Calculated properties

Compound, Space group, System, Functional, Remark, Result
BiSb3Se3Te3, Cm, "arsenic atom occupying a selenium lattice site (next to 3 Sb), 1/9 substitution", PBE+D3(BJ), -, lattice parameter a 7.144 Å; cell length b 4.181 Å; unit cell dimension c 19.56 Å; average distance from the impurity site to the 3 nearest atoms 2.778 Å; relative variation of the volume per atom -1.129 %
Hf2GeSiO8, I-4, -, DFT (PBE), -, computed maximum bandgap in the neighbourhood of the Fermi energy 4.598 eV; computed HOMO-LUMO gap 4.598 eV
Hf3SSe2Te3, Cm, "isolated sheet, N = 2 layers", vdW-DF-cx, -, electronic density of states near the Fermi level (within about 0.2 eV) 0.202 states/eV per atom
ZrVS8, P422, -, TPSS, -, electronic density of states near the Fermi level (within about 0.4 eV) 0.287 states/eV per atom
C54 TiSi2, -, "(010) face, 4.1 Å thick film", SevenNet-0 (machine-learned potential), -, surface energy per unit area 1.58 J/m^2
Li2NaAgS2, P-4m2, -, PBE0@PBE, -, computed energy band gap 3.37 eV
Zr3Ge3N8, C2, -, DFT (PBE), -, lattice parameter a 9.740 Å; cell length b 7.587 Å; unit cell dimension c 6.831 Å; theoretical density 5.492 g/cc; mean nearest-neighbor separation 1.910 Å; angle between the a and c axes of the conventional cell 133.7 degrees
Al2CS, R3m, "(11-20) surface, 5.1 Å film", DFT (PBEsol), -, surface energy per unit area 1.44 J/m^2
yttrium scandium aluminum nitride (YSc6AlN8), C2/m, "neutral vacancy on the nitrogen sublattice (next to 5 Sc and 1 Y), relative to the pure elements, supercell of 32 atoms", LAK, doubtful: it includes the strain energy of another functional's geometry, formation energy E_f 4.13 eV
B2 MgPd, -, -, MACE-MPA-0 (machine-learned potential), -, formation energy per atom -0.74 eV/atom
LaYTa2O8, C2, -, MACE-MPA-0 (machine-learned potential), -, incompressibility 138 GPa
GaPO4, I-4, "(100) face, 10.0 Å thick film", DFT (PBE), -, surface energy per unit area 0.86 J/m^2